| crystal | space group | system | method | result |
|---|---|---|---|---|
| isolated neutral Ar–Rb diatomic system | - | most stable electronic state found | scalar-relativistic r2SCAN | highest occupied orbital energy (1.8 Å apart) -2.36 eV; highest occupied orbital energy (2 Å apart) -2.31 eV; highest occupied orbital energy (2.2 Å apart) -2.29 eV; highest occupied orbital energy (2.4 Å apart) -2.29 eV; highest occupied orbital energy (2.6 Å apart) -2.30 eV; highest occupied orbital energy (2.8 Å apart) -2.31 eV |
| YNiGa | Pnma, no. 62 | r2SCAN-optimized geometry with lattice parameters b < a < c | r²SCAN | ballistic conductance per area (across the (001) plane) 0.373 ×10¹⁵ S/m²; ballistic conductance per area (across the (100) plane) 0.472 ×10¹⁵ S/m²; ballistic conductance per area (across the (010) plane) 0.528 ×10¹⁵ S/m²; ballistic conductance per area (across the (110) plane) 0.530 ×10¹⁵ S/m²; ballistic conductance per area (across the (101) plane) 0.443 ×10¹⁵ S/m²; ballistic conductance per area (across the (011) plane) 0.495 ×10¹⁵ S/m² |